Simulation summary

Compound, Symmetry, System, Theory, Remark, ⁹¹Zr dipolar hyperfine term T (A∥ = a_iso + 2T) [MHz]
baddeleyite (zirconium oxide), -, "(V_O–Sc_Zr) defect complex, charge +2, spin 1/2, on the O site with 3 Zr at a mean 2.09 Å, about C1 symmetry, nucleus: Zr with 7 O at 2.04 to 2.28 Å, 4.66 Å from the atom with the most spin", HSE, the isotropic part lacks core polarization, -1.19
hafnium zirconate (HfZrO4), Pc, "(Si_Hf–Si_Hf) defect complex, polar orthorhombic phase, Hf and Zr in alternate (001) planes, charge +1, spin 1/2, about C1 symmetry, nucleus: Zr with 7 O at 2.05 to 2.66 Å, 2.66 Å from the atom with the most spin", HSE, "a lower, rearranged state exists; the isotropic part lacks core polarization", 0.16